DFT results

| compound | space group | case | theory | remark | result | measured |
|---|---|---|---|---|---|---|
| an isolated pair of neutral B and Mg atoms | - | lowest electronic state found, relative to the separate atoms | scalar-relativistic PBE0 | not checked against measurements | interaction energy ΔE_int at 0.07 Å 7904.3 eV; interaction energy ΔE_int at 0.1 Å 4723.3 eV; interaction energy ΔE_int at 0.125 Å 3321.4 eV; interaction energy ΔE_int at 0.15 Å 2444.9 eV; interaction energy ΔE_int at 0.2 Å 1467.6 eV; interaction energy ΔE_int at 0.25 Å 980.0 eV | - |
| bare RuAl(110) following sulfur adsorption, 4.0 × 10¹⁴ cm⁻² S added | - | reaction 1/2 S2(g) → S(surface), 1.00 nm² cell | RPBE//r2SCAN+rVV10 | r2SCAN+rVV10 missed its lab check; r2SCAN+rVV10's magnetism here may be an artefact | avg. reaction energy, zero to current coverage -2.50 eV; avg. reaction energy, initial coverage 1.0 nm⁻², final coverage as stated -2.54 eV | - |
| gaseous ethylene glycol | - | C atom (bonded to 2 H, O and C; one of 2 alike), isolated molecule | PBEsol ΔSCF on r2SCAN+rVV10 geometries | - | C 1s CEBE (vs. vacuum, calibrated to one measured line) 292.32 eV; ΔE_B(C 1s) relative to C bound to 4 H in CH4(g) 1.48 eV | - |
| corundum (Al2O3) | - | Cr replacing Al, charge 0, spin 3/2, about C3 symmetry, nucleus: Al with 6 O at 1.85 to 1.99 Å, 2.64 Å from the atom with the most spin | r2SCAN on HSE06 geometries | - | aluminum-27 nuclear quadrupole coupling eQV_zz/h 2.70 MHz; Voronoi spin population of the atom 0.002 electrons | - |
| amorphous carbon-doped silicon oxide (SiCOH) with a methyl/Si molar ratio of unity (represented by Si22C22O33H66) | - | reaction Si-O + HCl → Si-Cl + H-O of one molecule with one Si-O bond, at one 1.61 Å bond picked as typical, with the attacked Si bonded to 3 O and 1 C, and the leaving O to 2 Si at an angle of 149° to the bond | r2SCAN+rVV10 | barely checked against measurements; the glass is a bond-switching model; probably about 0.2 eV too low, to judge by coupled cluster on molecules | ΔE‡ (relative to the separated gas molecule and glass) 1.27 eV; E_a (from the molecule's lowest state next to the bond) 1.76 eV | - |
| orthorhombic Nb2P5 | Pnma | - | rev-vdW-DF2 | - | maximum phonon frequency without LO-TO splitting 483 cm⁻¹; ZPE 0.050 eV per atom; molar vibrational entropy at 298 K (per mole of formula units) 155.3 J/(mol K) | - |
| amorphous In-Ga oxide (In:Ga = 1:1) | - | O atom (bonded to 2 In and 1 Ga; 2.67 Å from the defect) at interstitial H (charge -1; as a hydroxyl; nearest metals In at 2.4 Å, Ga at 2.5 Å, In at 2.5 Å, In at 2.7 Å and Ga at 3.0 Å) | DFT (r2SCAN) | such values missed their lab check; a learned potential made the glass; metals trap two of the electrons, and in HSE06 such forms are almost never as stable as charge +1; includes a lasting rearrangement of the glass | C_Q(¹⁷O) 4.47 MHz; asymmetry parameter of the nuclear quadrupole interaction 0.24 | - |
| vacancy-compensated Ca-doped Pca2₁ Hf0.5Zr0.5O2, Ca on 3.12% of cation sites and vacancies on 1.56% of O sites | - | (111) film at +3% biaxial strain, one quasi-random Zr16Hf15CaO63 cell | r2SCAN+rVV10 | - | Bader charge of Ca (average) 1.59 e; Bader charge of Hf (average) 2.73 e; Bader charge of Zr (average) 2.69 e; Bader charge of O (average) -1.36 e | - |
| surface dissociation step CH3CNCH3* + * → CH3NCCH2* + H* on Al/Ni-terminated NiAl(110) | - | - | rev-vdW-DF2 | not checked against measurements | energy of reaction with all species adsorbed separately 0.23 eV | - |
| zinc-blende BP | F-43m | Ge on P's site, charge -1, no free-carrier scattering | r2SCAN + T-matrix and Boltzmann transport | this method missed its lab check on dopants that give free carriers | defect concentration at which κ_latt(300 K) is 10% below its defect-free value 2.6e+18 per cm³; defect concentration at which κ_latt(300 K) is 50% below its defect-free value 5.8e+19 per cm³ | - |
| Mo(HCl)(NH)Cl3* → Mo(NH)Cl3* + HCl* on the Mo/N-terminated β-Mo2N(001) surface | - | - | harmonic transition-state theory on RPBE//rev-vdW-DF2 | only an estimate, as no saddle converged | decadic logarithm of the forward rate coefficient in s⁻¹ at 200 °C 11.0; decadic logarithm of the forward rate coefficient in s⁻¹ at 300 °C 11.4; decadic logarithm of the forward rate coefficient in s⁻¹ at 400 °C 11.6 | - |
| amorphous In-Al-Zn-O (In:Al:Zn = 1:1:1) | - | - | hybrid DFT (HSE06) | a learned potential made the glass; not checked against measurements; this method's gaps are too narrow, to judge by measurements on In-Ga-Zn oxides; larger cells give narrower gaps | computed E_g including tail states 2.82 eV | - |
| gas-phase reaction HfCp(OiPr)3 → HfCpH(OiPr)2 + Me2CO | - | - | r2SCAN-D4//PBE0-D3(BJ) | not checked against measurements; the saddle lies below the separated products | ΔH‡_298K for a single step 194.2 kJ/mol | - |
| aqueous cleavage of the Si-O bond of Si-OH at a corner of the cage Si4O6, whose other corners bear H (a cluster model of SiO2) by HF with H3O⁺ | - | 3 further explicit waters, etchant at 1 mol/L, its parts already together, associative path | ωB97M-V/SMD//B3LYP-D4 | this method missed its lab check | G_rel of the reactant complex (RC) at 25 °C, with the infinitely separated reactants set to zero 34.1 kJ/mol; Gibbs free energy of the first transition state (Si-F bond formation) relative to the separated reactants at 25 °C 50.2 kJ/mol; ΔG(INT1, adduct) at 25 °C relative to separated reactants 37.4 kJ/mol; Gibbs free energy change from the separated reactants to the second intermediate, an adduct, at 25 °C 25.4 kJ/mol; Gibbs free energy of TS3 (Si-O bond cleavage) relative to the separated reactants at 25 °C 33.4 kJ/mol; Gibbs energy ΔG of the post-reactive complex relative to the reactants at infinite separation (25 °C) 24.1 kJ/mol | - |
| beta-Ga2O3 | - | - | DFT (r2SCAN) | - | cell length a 12.276 Å; unit cell dimension b 3.047 Å; cell length c 5.822 Å; β 103.8 degrees | a = 4.982, c = 13.433 Å (298 K, on the paper's own axes) |
| ruthenium (10-15) surface with adsorbed CHC | - | 1.35 nm² cell | r2SCAN+rVV10//rev-vdW-DF2 | the surface itself rearranges | average formation energy per adsorbate at a coverage of 11.1 nm⁻², relative to gas-phase CH4 and H2 2.77 eV | - |